DFT (PBEsol) run on hexagonal ZrNiAl intermetallic (space group P6̄2m), (101̄0) face, 11.8 Å film finished: surface energy = 2.3 J/m2
DFT (PBEsol) run on RbGdS2 (space group R-3m), (11-20) surface, 8.1 Å film finished: surface energy = 0.6 J/m2
r2SCAN+rVV10 run on rock-salt PbTe (space group Fm-3m), (110) surface, 9.1 Å film (remark: doubtful: it includes the strain energy of another functional's geometry) finished: surface energy = 0.4 J/m2
DFT (PBEsol) run on monoclinic MoW₂Si₄Ge₂ (space group C2), (001) face, 20.1 Å film (remark: doubtful: it includes the strain energy of another functional's geometry) finished: surface energy = 1.7 J/m2